Compound; Symmetry; Case; Method; Remark; Result
hydroxylated α-cristobalite SiO2(101) (single silanols, 4.9 OH/nm²); -; "C atom (in C2H7NOSb; bonded to 3 H and N; C-N 1.46 Å) of the adsorbed product of the step O-Sb(NMe2)2* + H2O → O-Sb(NMe2)(OH)* + HNMe2 (earlier: Sb(NMe2)3 binds at O-H and loses NMe2 as HNMe2), coverage 0.61 per nm²"; PBEsol ΔSCF on r2SCAN+rVV10 geometries; "not checked against measurements; the product may have lower forms; less sure, as electrons probably drifted into a level that the hole pulls down"; core-level C 1s binding-energy shift (relative to C bonded to 3 H and N in gaseous Sb(NMe2)3) 0.55 eV
monoclinic HfO2; P21/c; Sr on Hf's site next to W on Hf's site, charge -1, spin 1/2, about C1 symmetry, nucleus: Sr with 7 O at 2.28 to 2.46 Å, part of the defect, 3.32 Å from the atom with the most spin; DD-PBE0 on HSE06 geometries; -; "nuclear quadrupole coupling constant of ⁸⁷Sr 45.0 MHz; Voronoi spin population of the atom 0.000 electrons"